DFT results

formula, space group, system, theory, remark, result
Li4NbO4, #87, +0.5% biaxial strain parallel to (001), PBEsol, "doubtful: the k-mesh, or the interpolation on it, may be too coarse", N(E) within ~0.2 eV of E_F 0.030 states/eV per atom
WMoGeSi3, #99, -1% biaxial strain parallel to (001), PBE, -, N(E) within ~0.2 eV of E_F 0.125 states/eV per atom
IrAl2, #123, -, r²SCAN, -, N(E) within ~0.2 eV of E_F 0.265 states/eV per atom; ⟨v_F⟩ 9.860 10⁵ m/s
Sr2RuSnO6, P4/mmm, -, PBE, not the ground state; doubtful, N(E) within ~0.2 eV of E_F 0.300 states/eV per atom
MnP-type NiGe, -, -, TPSS, -, N(E) within ~0.2 eV of E_F 0.293 states/eV per atom
Ta2VC3, #139, +0.75% biaxial strain parallel to (001), PBEsol, -, N(E) within ~0.2 eV of E_F 0.418 states/eV per atom; total energy per atom referenced to zero strain 3.024 meV atom⁻¹; mean in-plane stress (negative in compression) 6.027 GPa
YNbSe2Te2, #187, pressure: 6 GPa, LDA, -, N(E) within ~0.2 eV of E_F 0.929 states/eV per atom
ZrMoN2, #164, -, PBE+SOC, -, N(E) within ~0.2 eV of E_F 0.332 states/eV per atom; ⟨v_F⟩ 3.405 10⁵ m/s
LaRhAs, #109, uniaxial strain ∥ [110]: +1.5%, PBEsol, -, N(E) within ~0.2 eV of E_F 0.553 states/eV per atom; total energy per atom referenced to zero strain 1.345 meV atom⁻¹; uniaxial tensile stress (negative in compression) 1.363 GPa
CuSnO2, P4mm, "+1% biaxial strain in the (001) plane, other dimensions held", rev-vdW-DF2, -, N(E) within ~0.2 eV of E_F 0.412 states/eV per atom; ⟨v_F⟩ 3.278 10⁵ m/s; total energy per atom referenced to zero strain 2.180 meV atom⁻¹; mean in-plane stress (negative in compression) 2.184 GPa
ZnCu, #99, using the MgCu cell parameters, PBEsol, doubtful, N(E) within ~0.2 eV of E_F 0.297 states/eV per atom
InGaNSb, #160, -, PBEsol, -, N(E) within ~0.2 eV of E_F 0.229 states/eV per atom
Ni4AgCuSn2, #166, -1.6% biaxial strain parallel to (0001), PBE, -, N(E) within ~0.2 eV of E_F 0.536 states/eV per atom; total energy per atom referenced to zero strain 6.138 meV atom⁻¹; mean in-plane stress (negative in compression) -4.418 GPa
SiC, #44, -, PBEsol, doubtful, N(E) within ~0.2 eV of E_F 0.233 states/eV per atom
CoNi3GeSi3, #6, -, PBE, -, N(E) within ~0.2 eV of E_F 0.288 states/eV per atom
CsCl-type YRh, -, pressure: 4 GPa, PBEsol, -, N(E) within ~0.2 eV of E_F 0.513 states/eV per atom; ⟨v_F⟩ 4.942 10⁵ m/s
VMoN2, #166, -, r²SCAN, -, N(E) within ~0.2 eV of E_F 0.795 states/eV per atom; ⟨v_F⟩ 3.985 10⁵ m/s
HfPtSe2Te2, -, sheet, PBEsol, -, N(E) within ~0.2 eV of E_F 0.187 states/eV per atom
Ti2PN, #123, pressure: 3 GPa, SCAN, -, N(E) within ~0.2 eV of E_F 0.545 states/eV per atom; ⟨v_F⟩ 5.526 10⁵ m/s
C15 KBi2, -, +3.6% biaxial strain parallel to (001), revPBE, doubtful, N(E) within ~0.2 eV of E_F 0.597 states/eV per atom
FeCl2, -, sheet, rVV10, -, N(E) within ~0.2 eV of E_F 0.884 states/eV per atom; DOS spin polarization near E_F -100 %; largest atomic spin magnetic moment 3.520 μB
TaVS5, #6, pressure: 10 GPa, r²SCAN, -, N(E) within ~0.2 eV of E_F 0.490 states/eV per atom
Ta3NbC4, #12, uniaxial strain ∥ [001]: +1%, PBEsol, -, N(E) within ~0.2 eV of E_F 0.332 states/eV per atom
orthorhombic PtSi, Pnma, +4.5% shear strain between [001] and [100], PBE, -, N(E) within ~0.2 eV of E_F 0.237 states/eV per atom; total energy per atom referenced to zero strain 8.724 meV atom⁻¹; shear stress τ 4.049 GPa